Calculated properties

With r²SCAN+rVV10, we obtain for C4H4Br2O4 in P2_1/c, no. 14 a mean electron mass of 4.20 m_e.

Calculations on C24H20Br2N2O4 in P-1, no. 2 with r²SCAN+rVV10 yield a mean electron mass of 3.60 m_e.

Calculations on CuGaTeSe in I2_12_12_1, no. 24 with r²SCAN+rVV10 yield a mean electron mass of 0.09 m_e.

With r²SCAN+U, we obtain for Co3NbO8 in Cc, no. 9 a mean electron mass of 7.10 m_e.